First-principles data

Formula & Space group & Case & Functional & Remark & Result \\
\hline
Au & Fm-3m & - & r2SCAN & doubtful & mean density of states in a window of roughly ±0.4 eV centred on E$_{F}$ 0.267 states/eV per atom \\
niobium carbide & I4/mmm & at a (001) biaxial strain of +1.6% & rSCAN & - & mean density of states in a window of roughly ±0.4 eV centred on E$_{F}$ 0.362 states/eV per atom \\
Ta5Si3 & Fmmm & Sb substituting for Si (10-fold site), 1 in 12 & PBE & - & mean density of states in a window of roughly ±0.4 eV centred on E$_{F}$ 0.385 states/eV per atom \\
ScInAlAs$_{3}$ & P3m1 & neutral In self-interstitial, 24 atoms per supercell & PBE & - & mean density of states in a window of roughly ±0.4 eV centred on E$_{F}$ 0.307 states/eV per atom \\
CdSn2Te3 & P-3m1 & neutral Te-on-Cd antisite, 24-atom cell & PBE & doubtful & mean density of states in a window of roughly ±0.4 eV centred on E$_{F}$ 0.349 states/eV per atom \\
HfPtSi$_{2}$ & Pmc2$_{1}$ & Au replacing Pt, 25% Au-doped, at a (010) biaxial strain of -1.2% (ordered structure's axes) & PBE & doubtful: the average over energy may be far from the value at the Fermi level itself, and can even change the other way & mean density of states in a window of roughly ±0.4 eV centred on E$_{F}$ 0.471 states/eV per atom \\
Pt$_{2}$NiTe$_{3}$ & C2/m & - & PBE & - & mean density of states in a window of roughly ±0.4 eV centred on E$_{F}$ 0.499 states/eV per atom \\
NbW$_{2}$MoS$_{8}$ & Pmm2 & As replacing S (next to 2 Mo and 1 W), 1/32 substitution & r2SCAN & doubtful & mean density of states in a window of roughly ±0.4 eV centred on E$_{F}$ 0.280 states/eV per atom \\
CuMnSb & I$\bar{4}$m2 & neutral Mn-on-Sb antisite, 24 atoms per supercell & r2SCAN & - & mean density of states in a window of roughly ±0.4 eV centred on E$_{F}$ 0.290 states/eV per atom; spin polarization near the Fermi level -11.10 %; M$_{tot}$ per cell 4.548 μ_B; largest local spin magnetic moment μ$_{spin}$ 4.119 μ_B \\
Hf$_{2}$V$_{2}$GeSi & P4mm & - & revPBE & - & mean density of states in a window of roughly ±0.4 eV centred on E$_{F}$ 0.483 states/eV per atom \\
hexagonal tantalum diboride & - & Hf replacing Ta, +0.75% (0001) epitaxial strain, dopant fraction 1/8 & LAK & - & mean density of states in a window of roughly ±0.4 eV centred on E$_{F}$ 0.302 states/eV per atom \\
Ga$_{3}$PAsSb & P3m1 & neutral Sb-on-As antisite, 24 atoms per supercell & r²SCAN+rVV10 & - & mean density of states in a window of roughly ±0.4 eV centred on E$_{F}$ 0.027 states/eV per atom \\
HfMoN2 & P-6m2 & neutral Mo vacancy, 36-atom cell & revPBE & - & mean density of states in a window of roughly ±0.4 eV centred on E$_{F}$ 0.463 states/eV per atom \\
BaSr$_{3}$Cu$_{2}$O$_{6}$ & C2 & - & WC & - & mean density of states in a window of roughly ±0.4 eV centred on E$_{F}$ 0.134 states/eV per atom \\
niobium diantimonide & C2/m & W replacing Nb, x_W = 25% & r2SCAN & doubtful & mean density of states in a window of roughly ±0.4 eV centred on E$_{F}$ 0.310 states/eV per atom \\
geversite (platinum diantimonide) & - & neutral Pt-on-Sb antisite, 24 atoms per supercell & PBEsol & - & mean density of states in a window of roughly ±0.4 eV centred on E$_{F}$ 0.263 states/eV per atom \\